DFT results

a-InGaZnO (In:Ga:Zn = 2:1:2), O atom (bonded to 3 In; 3.33 Å from the defect) at interstitial H (charge -1; as a hydroxyl; nearest metals Zn at 2.6 Å, In at 2.7 Å, In at 2.7 Å, Zn at 2.9 Å and In at 2.9 Å) | r²SCAN (remark: not checked against measurements; a learned potential made the glass; it may ionize in a larger cell; metals trap two of the electrons, and in HSE06 such forms are almost never as stable as charge +1; without the cell's charged background, about 0.2 eV higher per unit of positive charge; with the core hole its sign may differ) | O 1s XPS binding energy shift (initial-state approximation) referenced to the mean of all O sites in the defect-free film -0.12 eV | initial-state oxygen 1s core-electron binding energy minus that of the same atom without the defect 0.18 eV
amorphous In-Ga-Zn oxide (In:Ga:Zn = 3:2:1), O atom (bonded to 3 In and 1 Zn at 1.94 to 2.41 Å), defect-free, quenched sample 2 | HSE06 on r2SCAN geometries (remark: such values missed their lab check; a learned potential made the glass) | ¹⁷O quadrupolar coupling constant C_Q 2.54 MHz
oxygen vacancy (V_O) in amorphous indium gallium oxide with In:Ga = 1:2 | DD-PBE0 (remark: a learned potential made the glass; not checked against measurements; only 15 of 32 sites gave a value; in r2SCAN it would probably ionise first at most sites; a larger cell would probably lower r2SCAN's barrier at most sites) | site-to-site spread (SD) of the lowest single-jump vacancy barrier, q = 0 0.66 eV
MnP-type RhSi | LAK (remark: not checked against measurements) | ballistic-limit conductance per cross-sectional area, current crossing the (001) plane 0.241 ×10¹⁵ S/m² | ballistic-limit conductance per cross-sectional area, current crossing the (100) plane 0.116 ×10¹⁵ S/m² | ballistic-limit conductance per cross-sectional area, current crossing the (010) plane 0.361 ×10¹⁵ S/m² | ballistic-limit conductance per cross-sectional area, current crossing the (110) plane 0.319 ×10¹⁵ S/m² | ballistic-limit conductance per cross-sectional area, current crossing the (101) plane 0.179 ×10¹⁵ S/m² | ballistic-limit conductance per cross-sectional area, current crossing the (011) plane 0.345 ×10¹⁵ S/m²
isolated neutral Ba–Ta atom pair, lowest electronic state found, interaction energy divided by the bare nuclear Coulomb repulsion | scalar-relativistic r2SCAN (remark: not checked against measurements; lacks spin-orbit coupling, which matters here) | screening function of the repulsive pair potential at 1.2 Å 0.00271 | screening function of the repulsive pair potential at 1.3 Å 0.00195 | screening function of the repulsive pair potential at 1.4 Å 0.00138 | screening function of the repulsive pair potential at 1.5 Å 0.000976 | screening function of the repulsive pair potential at 1.6 Å 0.000678 | screening function of the repulsive pair potential at 1.8 Å 0.000300
reaction Ti(N(CH3)2)* → Ti(CH3NCH2)* + H* on Si-terminated C49-TiSi2(021) (axes a < c < b) | RPBE//rev-vdW-DF2 (remark: this method puts whole depositions too far uphill) | reaction energy E$_{rxn}$, non-interacting separate adsorbates 0.33 eV
the gas-phase dissociative ionization e⁻ + SnCl → Sn⁺ + Cl + 2 e⁻ | PBE0-D3(BJ)//ωB97X-D3(BJ) (remark: not checked against measurements) | thermochemical threshold at 0 K 11.04 eV
amorphous In-Ga oxide (In:Ga = 1:1), O atom (bonded to 1 In and 2 Ga; 3.56 Å from the defect) at interstitial H (charge -1; as H on metal; nearest metals Ga at 1.7 Å, In at 2.0 Å, In at 2.7 Å, Ga at 3.0 Å and In at 3.6 Å) | HSE06 on r2SCAN geometries (remark: such values missed their lab check; a learned potential made the glass; usually not the lowest form at this charge) | ¹⁷O quadrupolar coupling constant C_Q 5.68 MHz
anatase (TiO$_{2}$), iron substituting for titanium, charge +2, spin 2, about Cs symmetry, nucleus: O with 1 Fe at 1.83 Å and 2 Ti at 2.04 to 2.06 Å, 1.83 Å from the atom with the most spin, mean of 2 alike | r2SCAN on HSE06 geometries (remark: a lower, rearranged state exists; in a test radical the isotropic part was over 25% off the all-electron value) | ¹⁷O A$_{iso}$ -9.42 MHz | anisotropic ¹⁷O hyperfine coupling constant b (A∥ = a + 2b) -6.53 MHz
isolated neutral He–Hf atom pair, lowest state found, referenced to the free atoms | scalar-relativistic CCSD(T) (remark: not checked against measurements; lacks spin-orbit coupling, which matters here) | interaction potential at an internuclear distance of 1.2 Å 9.111 eV | interaction potential at an internuclear distance of 1.3 Å 5.851 eV | interaction potential at an internuclear distance of 1.4 Å 3.762 eV | interaction potential at an internuclear distance of 1.5 Å 2.446 eV | interaction potential at an internuclear distance of 1.6 Å 1.630 eV | interaction potential at an internuclear distance of 1.8 Å 0.832 eV
Rh(NH$_{2}$) + F⁺ + 2e⁻ channel in the electron ionization of gas-phase RhF(NH$_{2}$) | PBE0-D3(BJ)//ωB97X-D3(BJ) (remark: not checked against measurements; a ground state's spin is unsure) | thermochemical threshold at 0 K 21.64 eV
AlN (P6$_{3}$mc), ordered alloy with Y substituting for 1 of 8 Al atoms, wurtzite phase, neutral Al$_{7}$YN$_{8}$ cell with P3m1 symmetry, under uniaxial tensile stress in the [0001] direction | r²SCAN | ε$_{trans}$ (⊥ load, ⊥ [2$\bar{1}$$\bar{1}$0]) at ε$_{axial}$ = +13.8% -2.1 % | ε$_{trans}$ (⊥ load, ⊥ [2$\bar{1}$$\bar{1}$0]) at ε$_{axial}$ = +15% -2.1 %
amorphous InGaZnO4 (cooled at 3 K/ps), O atom (bonded to 2 In, 1 Ga and 1 Zn; 3.98 Å from the defect) at interstitial H (charge +1; as a hydroxyl; nearest metals Zn at 2.4 Å, Zn at 2.5 Å, In at 2.7 Å, Ga at 2.7 Å and Zn at 2.8 Å) | HSE06 on r2SCAN geometries (remark: such values missed their lab check; a learned potential made the glass; includes a lasting rearrangement of the glass) | ¹⁷O quadrupolar coupling constant C_Q -2.82 MHz
first intermediate in the aqueous cleavage of the Ge-O bond of GeCl2(OH)-OGeH3 (a cluster model of GeO2) by H2O2 (keeping its O-O bond), 3 further explicit waters, etchant at 1 mol/L, associative path; at this point: adduct | B3LYP-D4/C-PCM | d(Ge–O) for the bond to the leaving group 1.795 angstrom
gas-phase dissociative ionization e⁻ + RhCp → Rh + Cp⁺ + 2 e⁻ | CCSD(T)//ωB97X-D3(BJ) (remark: not checked against measurements; a ground state's spin is unsure; an atom's spin-orbit lowering may be too small) | thermochemical threshold at 0 K 11.70 eV
OH-terminated m-ZrO$_{2}$($\bar{1}$11) (4.5 bridging OH nm⁻²), C atom (in C6H17N2OZr; bonded to 3 H and N; one of 2 alike) of the adsorbed product of the step O-Zr(NEtMe)3* + H2O → O-Zr(NEtMe)2(OH)* + HNEtMe (earlier: Zr(NEtMe)4 binds at O-H and loses NEtMe as HNEtMe), areal coverage of 0.75 per square nanometer | r2SCAN on r2SCAN+rVV10 geometries (remark: the product may have lower forms) | ground-state q$_{Bader}$(C) 0.28 e | Bader charge of C with the core hole (hole charge included) -0.81 e | number of electrons gained by the adsorbate on core-hole formation from Bader analysis, which overestimates the charge transfer 0.15
alpha-quartz SiO$_{2}$, hafnium-hydrogen pair ($\mathrm{Hf_{Si}}$–$\mathrm{H_{i}}$), M$_{tot}$ = 0 μ_B at q = +1, M$_{tot}$ = 1 μ_B at q = 0 | HSE (remark: one charge is never the lowest (negative U); such values missed their lab check) | PL FWHM (0 K, hole capture, initial charge 0) 0.69 eV
gas-phase reaction WH6 → WH5 + H | a collision-limit estimate on PBE0-D3(BJ) (remark: not checked against measurements) | upper bound on log10(k∞/s⁻¹) at 200 °C -11.6 | upper bound on log10(k∞/s⁻¹) at 300 °C -6.5 | upper bound on log10(k∞/s⁻¹) at 400 °C -2.9
Zn at the Σ3 (110) twist grain boundary in bcc Mo, substituting on the most compressed Mo site, one solute atom per 0.84 nm² | r²SCAN (remark: this method missed its lab check) | segregation energy relative to a substitutional site in bulk Mo (negative = favorable segregation) 0.12 eV
one Sr atom on a free-standing pristine SnS$_{2}$ monolayer with the octahedral 1T structure | r2SCAN+rVV10 (remark: this method missed its lab check) | binding energy at the most stable site, relative to the free atom (positive = bound) 4.44 eV | transition-state energy relative to the isolated atom, for passage through the sheet -1.60 eV | energy relative to bulk Sr at its deepest site -2.46 eV | energy of the penetration transition state referenced to bulk Sr 0.37 eV
reaction Mo(Cp)* + H* → Mo* + CpH* on Si-terminated tetragonal MoSi2(112) | rev-vdW-DF2 (remark: this method puts whole depositions too far uphill) | reaction energy E$_{rxn}$, non-interacting separate adsorbates 2.03 eV
V_O defect in the interface region of a-ZrO$_{2}$ on a-Al$_{2}$O$_{3}$, d = 1.8 Å from interface 1 into a-ZrO$_{2}$, local coordination 4 × Zr | HSE (remark: one site in one model; the glass itself may hold the carrier; a lower structure may be missing; this method missed its lab check) | thermodynamic charge-state transition energy (+2/+1) measured from the valence band top of amorphous ZrO$_{2}$ 4.51 eV | E$_{c}$ − E(+2/+1), amorphous ZrO$_{2}$ 0.55 eV | thermodynamic charge-state transition energy (+2/+1) measured from the valence band top of amorphous Al$_{2}$O$_{3}$ 4.56 eV | E$_{c}$ − E(+2/+1), amorphous Al$_{2}$O$_{3}$ 0.88 eV
F at an interstitial site in amorphous In-Ga-Zn oxide (In:Ga:Zn = 4:1:1 at. ratio), fluoride when the charge is -1, F bridging Zn, Zn and In at 2.01, 2.15 and 2.26 Å respectively, Fermi level at the CB minimum, μ_F taken from ½F$_{2}$ | HSE (remark: a learned potential made the glass; not checked against measurements; one site in one model) | E$_{form}$, charge state -1 -3.05 eV
the gas-phase reaction MnEt(CO)5 → MnEt(CO)4 + CO | ωB97M(2)//PBE0-D3(BJ) (remark: this method missed its lab check) | bond dissociation energy at 298 K (as an enthalpy) 93.6 kJ mol⁻¹